Computed values

trigonal Mg2N2Zr (P-3m1)
functional: r2SCAN+rVV10
volume per atom: 14 Å^3/atom

monoclinic ClF7Ti2 (C2/c)
functional: r²SCAN
volume per atom: 16 Å^3/atom

tetragonal Ni2P2U (I4/mmm), nonmagnetic calculation
functional: r²SCAN
volume per atom: 14 Å^3/atom

trigonal O18Sr11Ta3 (P321)
functional: r²SCAN
volume per atom: 16 Å^3/atom

monoclinic Nb12Se25Ti (Pm)
functional: r2SCAN+rVV10
volume per atom: 23 Å^3/atom

tetragonal AgKO5Y2 (P4/mbm)
functional: r²SCAN
volume per atom: 14 Å^3/atom

rhombohedral Fe3GaLa6Mn4O24Sr (R3)
functional: HSE06
volume per atom: 12 Å^3/atom

tetragonal Cr8P8RbSr5 (P4/mmm)
functional: r2SCAN+rVV10
volume per atom: 23 Å^3/atom